DFT results

Sc2GaN3 (space group P21/m)
functional: DFT-PBEsol
bulk modulus B0: 213 GPa

CuGaSeTe (space group I212121), under biaxial strain of +2.4% in the (100) plane, other dimensions fixed
functional: DFT-PBEsol
E(ε) − E(0): 10.99 meV per atom
half-trace of the in-plane stress tensor (compression negative): 2.883 GPa

InGa2AlP2N2 (space group Pmm2)
functional: DFT (LDA)
density of states within about 0.4 eV of the Fermi energy: 0.086 states/eV per atom

Cu4Zn2SiGeSe5S3 (space group P1)
functional: DFT-HSE06
atomic volume: 21 Å^3/atom

Mn2FeNi (space group Pmm2), at 4 GPa
functional: AM05
density of states within about 0.2 eV of the Fermi energy: 1.145 states/eV per atom
average vF: 2.207 10⁵ m/s

LuRu2 (space group Fd-3m)
functional: SevenNet-l3i5 (machine-learned potential)
atomic volume: 17 Å^3/atom

GeC (space group R3m)
functional: DFT-HSE06
theoretical bandgap: 2.7 eV

Ga5P2As2Sb (space group Imm2)
functional: DFT-r2SCAN
hole eff. mass (directional harmonic avg.): 0.151 m_0
Voigt–Reuss–Hill shear modulus: 47.14 GPa
Young's modulus (Voigt–Reuss–Hill average): 116.6 GPa
Hill-averaged Poisson ratio: 0.237
empirical Vickers hardness estimate: 7.118 GPa